DFT results

| Compound | Space group | Case | Method | Remark | Net spin moment of the cell [μB] | Largest spin moment on one atom [μB] |
|---|---|---|---|---|---|---|
| monoclinic InGa₂AlSb₄ | Pm, No. 6 | Pb substituting for In (PbIn), 1-in-4 replacement | LAK | doubtful: the moment doesn't fit the electron count, so bands are partly filled on this k-mesh | 0.655 | 0.063 |